Simulation summary

RhRu3La2Si4 [#115] by DFT (r2SCAN) -> avg. Im ε_inter for λ from 800 to 2500 nm 22
InZn4Ca2Ge3 [#115] by DFT (r2SCAN) -> avg. Im ε_inter for λ from 800 to 2500 nm 16
AuCaSi [#12] by DFT (r2SCAN) -> avg. Im ε_inter for λ from 800 to 2500 nm 19
Nb3CuSe6 [#193] by DFT (r2SCAN) -> avg. Im ε_inter for λ from 800 to 2500 nm 3.4
SnAlZnSc [#47] by DFT (r2SCAN) -> avg. Im ε_inter for λ from 800 to 2500 nm 22
CuRuY2C [#123] by DFT (r2SCAN) -> avg. Im ε_inter for λ from 800 to 2500 nm 22
Pt2ScY [#123] by DFT (r2SCAN) -> avg. Im ε_inter for λ from 800 to 2500 nm 9.7
Sc8Si3Te4S [#166] by DFT (r2SCAN) -> avg. Im ε_inter for λ from 800 to 2500 nm 8.4